DFT results

AlRu (space group Pm3̄m), Ru-site Mg at the (110) generalized stacking fault, at the energy maximum along the [001] slip path, by r²SCAN (remark: this method probably overstates the magnetism) -> magnetic moment of Mg (on the site nearest the fault plane) 0.00 μB, magnetic moment of Mg (far from the fault) 0.00 μB